Computed values

Formula & Space group & Functional & Result \\
\hline
RbK2Te3 & Cmcm & r²SCAN+rVV10 & average volume per atom 43.2 Å³/atom \\
Sc6Fe2Co & Immm & r²SCAN & DOS at E_F 0.75 per eV per atom \\
NbCrB4 & P6/mmm & r²SCAN & shear modulus 208 GPa; Young's modulus E 490 GPa; lateral contraction ratio ν 0.17; D_calc 6.04 g/cm³; bulk modulus 243 GPa; universal anisotropy index (5G_V/G_R + K_V/K_R − 6) 0.38 \\
C15H12N4S & P-1 & r²SCAN+rVV10 shifted to the HSE06 gap & refractive index at 589 nm in a direction 27° from the b axis 1.64; n (λ = 589 nm, E at 54° to a) 1.82; refractive index at 589 nm at 18° to the c axis 2.18 \\
Eu3AlVS7 & P6_3 & r²SCAN & resistivity–mean free path product along the worst axis 127 ×10⁻¹⁶ Ω m²; degree of spin polarization of the current 100 % \\
PtAlTeO6 & P4_2nm & r²SCAN & mean atoms-in-molecules (AIM) basin volume for Pt 12.6 Å³; mean atoms-in-molecules (AIM) basin volume for Al 3.4 Å³; mean atoms-in-molecules (AIM) basin volume for Te 10.6 Å³; mean atoms-in-molecules (AIM) basin volume for O 11.9 Å³ \\
TiRuAl2 & F-43m & r²SCAN & electron DOS effective mass 1.4 m_e; electron effective density of states (Nc) at room temperature 4.3e+19 per cm³; energy difference between the first and second conduction bands 0.69 eV; hole effective mass 0.71 m_e; m_h* (DOS) 2.9 m_e; effective density of states in the valence band at room temperature 1.2e+20 per cm³ \\
Y2Pd3 & Cmce & r²SCAN & L* value 75; CIELAB a* (+ red, − green) 0.00; b* (CIELAB color) -3; CIELAB chroma C* 3 \\
Ta3Ru4Ga & P4/mmm & r²SCAN & abs(C_Q) for Ga 3.26 MHz; highest zero-field quadrupole resonance frequency of the Ga nuclei 1.63 MHz \\
Hf4C2O & C2/m & r²SCAN & orbital-resolved DOS at E_F for Hf 5d (eV⁻¹ per Hf atom) 0.47; orbital-resolved DOS at E_F for C 2p (eV⁻¹ per C atom) 0.083; orbital-resolved DOS at E_F for O 2p (eV⁻¹ per O atom) 0.065 \\
La2HfPd9 & P4/mmm & r²SCAN & unscreened Drude plasma energy 3.82 eV; energy of the lowest-lying plasmon 9.99 eV; solar absorptivity of the opaque material 51 %; T_vis of a 10 nm film 13 %; spectral width of the hyperbolic regime 0.00 eV; avg. Im ε_inter for λ from 800 to 2500 nm 7.0 \\
FrRbAu4P2 & I-4m2 & r²SCAN+SOC & valence-band spin-splitting energy 0.00 meV; valence-band spin-splitting strength α_v 0.07 eV Å; conduction-band spin splitting Δ_c 1 meV; spin-splitting strength α in the conduction band 0.10 eV Å \\